Simulation summary

## Cu<sub>4</sub>MnSe<sub>4</sub> (I-42m), (001)-oriented surface, 5.6 Å thick layer
PBEsol+DMFT results
largest lasting moment of a d shell in the paramagnet: 3.738 μB
largest instantaneous moment of a d shell: 3.889 μB

## YSc<sub>2</sub>Pd<sub>4</sub>Zn (R-3m), (11-20)-oriented surface, 9.1 Å thick layer
DFT (r2SCAN) results
work function: 3.55 eV

## Zr<sub>3</sub>Pd<sub>2</sub>Zn<sub>7</sub> (C2/m), neutral missing zirconium atom (15-fold site), 36-atom cell, chemical potentials of the pure elements
DFT (PBEsol) results
formation energy: 1.60 eV

## Ag<sub>2</sub>Cu<sub>3</sub>In (Cm), (010)-oriented surface, 4.6 Å thick layer
optB88-vdW results
density of states within about 0.2 eV of the Fermi level: 0.311 states/eV per atom

## AlBiS<sub>2</sub> (C2/m), aluminum-site lead, 1 out of 8
DFT (r2SCAN) results
remark: doubtful
density of states within about 0.4 eV of the Fermi level: 0.157 states/eV per atom

## KLiCu<sub>2</sub>Br<sub>4</sub> (I222), (001)-oriented surface, 4.2 Å thick layer
GW (G0W0@r2SCAN) results
theoretical smallest direct gap: 5.911 eV

## SrCaPdGa (C2), Ge substituting for Ga, 1 in 7
DFT (PBEsol) results
substitution energy: -0.32 eV

## Co<sub>2</sub>WSiGe (Cmcm)
BEEF-vdW results
bulk modulus: 204 GPa